Simulation summary

β-Si$_3$N$_4$(0001) surface with 6.0 NH$_2$ and 6.0 NH groups per nm², Cl atom (bonded to Hf) of intact adsorbed HfCl4, surface coverage 0.67 nm⁻² / HSE06 ΔSCF on r2SCAN+rVV10 geometries (remark: not checked against measurements) / Cl 2p3/2 XPS chemical shift referenced to the Cl atom bonded to Hf in the free HfCl$_4$ molecule: -3.20 eV